{"compound": "Zr2TiPdTe8", "system": "neutral Ti on the Zr site (site 1 of 2) in a sheet, 36-atom supercell, referenced to the pure elements", "method": "r²SCAN+D3(BJ)", "formation energy E_f [eV]": 0.8}
{"compound": "Pb2Sn2SSe3(110) surface", "space_group": "P4mm, No. 99", "system": "d_slab = 9.0 Å", "method": "HSE", "calculated band gap Eg [eV]": 0.9}
{"compound": "Ba4SrIn6", "space_group": "P-6m2, No. 187", "system": "neutral vacancy on the In sublattice (5-fold site), calculated in a cell of 33 atoms", "method": "r²SCAN", "average outward relaxation of the first-neighbor shell around the defect [angstrom]": 0.100, "greatest distance moved by any host atom [angstrom]": 0.184}
{"compound": "TaNb3N4O4", "space_group": "Cm, No. 8", "method": "r²SCAN", "remark": "doubtful", "hole eff. mass (directional harmonic avg.) [m₀]": 1.866}
{"compound": "Sn2PtS6", "space_group": "C2/m, No. 12", "system": "substitutional Br on the S site (next to 1 Pt and 2 Sn), 1 of 18 replaced", "method": "DFT-LDA", "remark": "doubtful: it includes the strain energy of another functional's geometry", "substitutional energy [eV]": 0.3}
{"compound": "MgSc5Ir4", "space_group": "P4/mmm, No. 123", "method": "optB88-vdW", "density of states within about 0.2 eV of the Fermi energy [states/eV per atom]": 0.352}
{"compound": "TiNb14Al", "space_group": "P4/mmm, No. 123", "system": "neutral vacancy on the Nb sublattice (site 4 of 5), 32-atom supercell, referenced to the pure elements", "method": "MACE-MPA-0 (machine-learned potential)", "formation energy E_f [eV]": 2.3}
{"compound": "ZrTiN", "space_group": "C2/m, No. 12", "system": "neutral vacancy on the N sublattice, 36-atom supercell, referenced to the pure elements", "method": "vdW-DF2", "remark": "doubtful: it includes the strain energy of another functional's geometry", "formation energy E_f [eV]": 4.1}
{"compound": "RuSn8", "space_group": "P-62m", "method": "r²SCAN+SOC", "E_form [eV per atom]": 0.1}
{"compound": "FePt2", "system": "(10-10)-oriented film, around 13 Å in thickness", "method": "DFT-LDA", "density of states within about 0.2 eV of the Fermi energy [states/eV per atom]": 0.863, "spin polarisation in the vicinity of the Fermi level [%]": -43.94, "maximum local spin moment [Bohr magnetons]": 3.161}
{"compound": "Ta6AlGe", "space_group": "Pm-3, No. 200", "method": "r²SCAN+rVV10", "density of states within about 0.4 eV of the Fermi energy [states/eV per atom]": 1.004}
{"compound": "WSSe", "space_group": "P-6m2, No. 187", "system": "substitutional Fe on the W site (next to 6 S), 1 of 8 replaced", "method": "r²SCAN+D3(BJ)", "lattice parameter a [angstrom]": 3.241, "c lattice constant [angstrom]": 12.64, "mean dopant–neighbour distance over the 6 closest atoms [angstrom]": 2.375, "lattice volume change on a per-atom basis [%]": -0.221}
{"compound": "LiLaGe2", "space_group": "Pnma, No. 62", "system": "substitutional Al on the Ge site (4-fold site), 1 of 16 replaced", "method": "GGA-PBEsol", "substitutional energy [eV]": 0.7}
{"compound": "HfZrNbN2", "space_group": "R3m, No. 160", "system": "substitutional B on the N site (next to 3 Hf and 3 Zr), 25% B doping", "method": "r²SCAN", "lattice parameter a [angstrom]": 3.228, "c lattice constant [angstrom]": 23.33, "mean dopant–neighbour distance over the 6 closest atoms [angstrom]": 2.345, "lattice volume change on a per-atom basis [%]": 3.841}
{"compound": "MgAl2Se4", "space_group": "I-4", "system": "neutral Mg vacancy, 35-atom cell, from the pure elements", "method": "HSE", "remark": "doubtful: it includes the strain energy of another functional's geometry", "formation energy E_f [eV]": 5.4}
{"compound": "ZrCuGa(11-20) surface", "space_group": "P-6m2, No. 187", "system": "d_slab = 4.1 Å", "method": "DFT-LDA", "electron work function [eV]": 4.3}